Calculated properties

DFT (PBEsol) run on (001) rock-salt tin antimonide surface (Fm-3m, cubic), 12.2 Å thick layer finished: surface energy = 0.3 J/m^2
PET-OMat-S+D3(BJ) (machine-learned potential) run on trigonal Hf2ZrS3Se3 (P3m1, trigonal) finished: ΔHf = -1.5 eV atom⁻¹